Computed values

r2SCAN+rVV10 run on KMnBi (space group P4/nmm) finished: cell volume per atom = 30.6 A^3/atom
MACE-MPA-0 (machine-learned potential) run on ScAuTi2O6 (space group I-42m) finished: cell volume per atom = 11.1 A^3/atom
optB88-vdW run on AlIn3P4 (space group P-43m), +2% uniaxial strain along [110], other dimensions held finished: orientationally averaged effective hole mass (harmonic average) = 0.239 m0
PBE+U run on La3CoSnO8 (space group Cmcm) finished: maximum site-projected spin moment = 2.990 Bohr magnetons